First-principles data

Formula	Space group	Functional	Result
orthorhombic CsNiH	No. 63	DFT-LDA	density of electronic states g(E) within roughly 0.2 eV on either side of the Fermi level 0.460 states/eV per atom
monoclinic ordered Hg<sub>0.5</sub>Cd<sub>0.5</sub>Se	No. 8	r2SCAN meta-GGA	volume per atom 29.2 Å³ per atom